r²SCAN run on tetragonal Er5Au2Bi (I4/mcm, #140) finished: cell volume per atom = 26 Å^3/atom